We ran LAK on r2SCAN geometries on a Ga atom (with a share of the trapped electrons; neighbours O at 1.87, 1.94 and 2.11 Å; nearest metal Zn at 2.33 Å; 1.09 Å from the defect) at an O vacancy with one H 3.9 Å away (charge -1; as H on metal; the missing O was bonded to 2 In and 1 Zn; the metals nearest to the vacant site are Ga at 1.1 Å, Zn at 1.8 Å, Zn at 2.0 Å, In at 3.3 Å and Zn at 3.4 Å) in amorphous In-Ga-Zn oxide (In:Ga:Zn = 3:1:1) (remark: such values missed their lab check; a learned potential made the glass; it may ionize in a larger cell; metals trap two of the electrons, and in HSE06 such forms are almost never as stable as charge +1; the sign means little, as η is near 1) and found that its gallium-71 quadrupolar coupling C_Q is 36.3 MHz and its asymmetry η_Q of the quadrupole coupling tensor is 0.99. We ran transition-state theory on rev-vdW-DF2 on an individual Zr atom on an uncovered RuAl(110) substrate (remark: the same calculation in r2SCAN+rVV10 missed its lab check on barriers) and found that its hop frequency per pathway in the second easiest direction at 25 °C is 1.6e-08 s⁻¹, its hop frequency per pathway in the second easiest direction at 100 °C is 0.00020 s⁻¹, its hop frequency per pathway in the second easiest direction at 250 °C is 9.0 s⁻¹ and its hop frequency per pathway in the second easiest direction at 400 °C is 3500 s⁻¹. When the gas-phase dissociative electron attachment e⁻ + ScH(NMe2)2 → Sc(NMe2)2⁻ + H is calculated with r2SCAN-D4//ωB97X-D3(BJ) (remark: not checked against measurements), the thermochemical reaction threshold ΔE(0 K) is 2.66 eV. When an O atom (bonded to 1 In and 2 Ga; 3.07 Å from the defect) at interstitial H (charge +1; as a hydroxyl; nearest metals Ga at 2.5 Å, Zn at 2.5 Å, Zn at 2.6 Å, In at 2.8 Å and Ga at 3.0 Å) in a-InGaZnO (In:Ga:Zn = 1:2:1) is calculated with HSE06 on r2SCAN geometries (remark: such values missed their lab check; a learned potential made the glass), the oxygen-17 quadrupolar coupling C_Q is 7.06 MHz. We ran rev-vdW-DF2 on Rh_5 on hydroxylated monoclinic HfO2(-111), terminal OH density 2.3 nm⁻², bridging OH density 2.3 nm⁻² (adsorption only, no surface reaction) (remark: the same calculation in r2SCAN+rVV10 missed its lab check) and found that its heaped or upright minus flat-lying energy difference is -0.92 eV. We ran optB88-vdW//rev-vdW-DF2 on Si2H6* + Cl* → SiH3SiH2* + HCl* on Ni/Si-terminated NiSi(111) with 6.9 Cl/nm² precoverage (A = 1.16 nm²) (remark: the same calculation in rev-vdW-DF2 missed its lab check on clean surfaces' barriers; the layer rearranges into a higher form than its reference, and a lower one may exist; the surface itself rearranges) and found that its activation energy relative to the separately adsorbed reactants is 1.43 eV. We ran DLPNO-CCSD(T)/CBS//B3LYP-D4 plus ωB97M-V/SMD solvation on the reaction of SiF2(CH3)(OSiH3) with HF in water to give SiF3(CH3) and SiH3(OH) (pure water as a continuum only, non-dissociated solutes at 1 mol/L) (remark: checked against only a few measurements; the continuum hydrates HF too weakly) and found that its Gibbs free energy change for the reaction at 25 °C is -21.4 kJ/mol. We ran ωB97X-D3(BJ) on the transition state of the gas-phase oxygen transfer Ir(Me-amd)(CO) + N2O → IrO(Me-amd)(CO) + N2 (triplet path; Me-amd: N,N'-dimethylacetamidinate) and found that its r_N–O (breaking bond) is 1.32 Å, its bond order (Mayer) of the N–O bond undergoing cleavage is 1.14, its forming Ir–O bond length is 2.24 Å and its Mayer bond order (MBO) of the Ir–O bond being formed is 0.41. When the band of the rock of CH3 bonded to N (mixed with the antisymmetric N-C stretch of CH3 bonded to N; the 3rd highest in wavenumber of 3 such; 6 modes per cell) at the reacting site after the step O-H* + HfCp(NMe2)3 → O-Hf(NMe2)3* + CpH on alpha-cristobalite SiO2 (101) surface carrying 4.9 × 10¹⁴ single silanols/cm² (simulation cell of 1.6 nm²) is calculated with r2SCAN+rVV10 (remark: such values missed their lab check in r2SCAN+rVV10; the product may have lower forms), the minimum harmonic wavenumber among the band's modes is 1058 cm⁻¹, the harmonic wavenumber of the highest mode in the band is 1102 cm⁻¹, the harmonic vibrational wavenumber for light polarised along the surface normal is 1086 cm⁻¹ and the ω_harm (E ∥ surface) is 1065 cm⁻¹. When vacancy-compensated, anion-doped Pca2₁ Hf0.5Zr0.5O2 with N on 3.12% of anion sites and 1.56% of O sites empty ((111)-oriented film at 0% biaxial strain, single Hf16Zr16O61N2 special quasirandom structure) is calculated with DFT-LDA (remark: not checked against measurements), the average clamped static dielectric constant is 22.7, the clamped out-of-plane dielectric constant of the film (static) is 22.7, the mean optical dielectric constant is 5.42, the ε_11^S (static, a = long axis) is 20.3, the κ along b (static, fixed strain) is 24.3 and the static dielectric tensor component ε_33 at fixed strain, with 3 along the polar axis c is 23.6. We ran PBEsol on r2SCAN+rVV10 geometries on wurtzite Al0.86B0.14N(0001) sandwiched between short-circuited Mo-terminated MoN(0001) electrodes (8 cation planes thick, ordered alloy with zigzag chains of the rarer cation, NiAs-type MoN strained to fit the film, single domain) (remark: the same calculation in r2SCAN+rVV10 missed its lab check; the electrode is strained by up to 6.4%; an interface reacted; includes any change in the interface's bonding) and found that its change in the interfacial barrier E_C − E_F on ferroelectric switching (P away from minus toward the electrode) is -0.18 eV. When an O atom (bonded to 2 Ga and 1 Zn; 2.95 Å from the defect) at interstitial H (charge -1; as H on metal; nearest metals Ga at 1.6 Å, Zn at 2.0 Å, Ga at 3.1 Å, Zn at 3.1 Å and Zn at 3.2 Å) in amorphous Ga-Zn oxide (Ga:Zn = 5:1) is calculated with LAK on r2SCAN geometries (remark: such values missed their lab check; a learned potential made the glass; usually not the lowest form at this charge; includes a lasting rearrangement of the glass), the oxygen-17 quadrupolar coupling C_Q is 4.05 MHz. We ran HSE06 hybrid DFT on the oxygen–scandium complex (O(C)–Sc(Si)) in 4H-carborundum (4H polytype, charge 0, spin 1/2, on the hexagonal site of C and the quasi-cubic site of Si, about C1 symmetry, nucleus: Si with 4 C at 1.87 to 1.89 Å, 2.92 Å from the atom with the most spin) and found that its net unpaired spin inside the atomic Voronoi polyhedron is 0.029 electrons, its spin-up minus spin-down s occupation in the atom's PAW sphere is 0.005 electrons, its p-orbital spin population in the atom's PAW sphere is 0.008 electrons and its N_d↑ − N_d↓ in the atom's PAW sphere is 0.006 electrons. We ran rev-vdW-DF2 on the band of the symmetric N-H stretch of weakly hydrogen-bonded NH2 bonded to Si (5 modes per cell) at the reacting site before the step N-MoF5* + N2H4 → N-MoF4(NHNH2)* + HF (earlier: MoF6 binds at N-H and loses F as HF; one surface proton had also moved) on β-Si3N4(0001) with 6.0 NH2 and 6.0 NH per nm² (1.5 nm² cell) (remark: not checked against measurements) and found that its surface-normal component of the infrared intensity per cell is 30 km/mol. When a silicon interstitial (Si(i)) in tellurantimony (diantimony tritelluride) is calculated with HSE06 hybrid DFT (remark: a lower state may be missing; a further charge may be stable; a charge may not be stable; this method missed its lab check), the upper limit of the stable charge-state range is 4 e. We ran r2SCAN meta-GGA on a Ga DB backed by three As atoms near the In0.5Ga0.5As(110)/Al2O3 interface (0.8 Å into the In0.5Ga0.5As from interface 2, the lower (110) face of In0.5Ga0.5As against Al2O3, total charge +1, reaction: Ga-H + H on an anion → bare Ga + H2) (remark: one path at one site in one model; an end point may not be fully relaxed; the path dips below its start; not checked against measurements) and found that its E_FS − E_IS is -0.01 eV.